rock-salt yttrium monoarsenide (space group Fm-3m) / r²SCAN / shear modulus of elasticity: 57 GPa / Young's modulus: 140 GPa
C4ScTa4 (space group I4/m), (001)-oriented surface / r²SCAN / work function Φ: 3.5 eV
Nd2ScSi2 (space group P4/mbm), (211) surface / r²SCAN / work function Φ: 3.2 eV
CuKNd2S4 (space group Cmcm) / r2SCAN+rVV10 (remark: 4f moments left out) / magnetization M: 0.0 μB per atom
Hg7Cd8MoSe8S8 (space group P1) / r2SCAN+rVV10 / bulk modulus B_0: 53 GPa
tricobalt phosphide (Co3P) (space group I-4), (110)-oriented surface / r²SCAN / work function Φ: 4.4 eV
CsNaTe (space group P4/nmm) / HSE / computed smallest valence-to-conduction band separation at the same k-point: 2.99 eV
Gd2HgS4 (space group I-42d), (310)-oriented surface / r²SCAN / surface formation energy: 0.6 J/m2
hafnium dioxide (HfO2) (space group Pca2_1), interstitial P atom (P_i) / the study of a defect (r2SCAN, against HSE06's band edges) / formation energy of the defect with the Fermi level at mid-gap, under growth conditions that favour it: 4.88 eV / midgap interstitial formation energy E_form relative to the elemental phase: 4.88 eV
BaBe2N2 (space group I4/mcm), neutral N vacancy (V_N) / r2SCAN+rVV10 with the RPA's correction / nitrogen vacancy energy E_vac with the random-phase approximation (RPA) correction: 3.93 eV
InKTe2 (space group I4/mcm) / r2SCAN+rVV10 / magnetization M: 0.0 μB per atom
HfZr4C5 (space group I4/mmm) / r²SCAN / ΔE_f: -1.0 eV atom⁻¹